First-principles data

Formula  Space group  Case  Functional  Result
ordered In0.75Ga0.25Sb0.25As0.75  #160  biaxially strained by -0.5% in the (0001) plane  LDA  calculated band-gap energy 0.0 eV
ordered Ta0.4Nb0.6C  #166  biaxially strained by -0.5% in the (0001) plane  PET-OMat-S (machine-learned potential)  cell volume per atom 11 Å³/atom